{"formula": "tetragonal Ba₂Ir₃RhSb₄", "sg": "No. 115", "xc": "r2SCAN", "formation energy [eV/atom]": -0.65}
{"formula": "orthorhombic Pd₄PtZr", "sg": "No. 65", "xc": "r2SCAN", "resistivity times mean free path along worst axis [×10⁻¹⁶ Ω m²]": 16.9}
{"formula": "BaCu2Zn2As3", "sg": "Cmcm", "xc": "r2SCAN", "interband ε2 (3 eV)": 16, "interband ε2 (5 eV)": 9.4}
{"formula": "hexagonal AsNi₂Te", "sg": "No. 187", "xc": "r2SCAN", "interband ε2 (3 eV)": 6.8, "interband ε2 (5 eV)": 8.4}
{"formula": "rhombohedral Cs₃S₈Y₃Zr", "sg": "No. 166", "xc": "r²SCAN+rVV10", "formation energy [eV/atom]": -2.12}
{"formula": "rhombohedral Cd₄P₃Rb", "sg": "No. 166", "xc": "r²SCAN+rVV10", "nearest neighbours (Cd–P) [Å]": 2.56, "nearest neighbours (Rb–P) [Å]": 3.46}
{"formula": "CoNi", "sg": "Pnma", "xc": "r2SCAN", "permittivity at 633 nm (ε1)": -15, "permittivity at 633 nm (ε2)": 30}
{"formula": "monoclinic Ga₅In₄Sn₂", "sg": "No. 10", "xc": "r2SCAN", "electrons per atom (filled shells, Ga 4p)": 2.0, "band centre from the Fermi level (filled shells, Ga 4p) [eV]": -3.85, "electrons per atom (filled shells, Sn 5s)": 1.5, "band centre from the Fermi level (filled shells, Sn 5s) [eV]": -6.62, "electrons per atom (filled shells, Sn 5p)": 2.3, "band centre from the Fermi level (filled shells, Sn 5p) [eV]": -3.07}
{"formula": "rhombohedral Be₁₅Cu₂Hf₂", "sg": "No. 166", "xc": "r2SCAN", "mean Bader basin volume (Hf) [Å³]": 14.1, "mean Bader basin volume (Cu) [Å³]": 18.3, "mean Bader basin volume (Be) [Å³]": 6.2}
{"formula": "tetragonal NiNpSi₃", "sg": "No. 107", "xc": "r2SCAN", "mean interband ε2 from 800 to 2500 nm": 34}
{"formula": "monoclinic K₃NpSb₂Te₆", "sg": "No. 12", "xc": "r²SCAN+rVV10", "formation energy [eV/atom]": -0.88}
{"formula": "triclinic Ag₃CuS₂", "sg": "No. 1", "xc": "r2SCAN", "mean electron effective mass [m_e]": 0.33}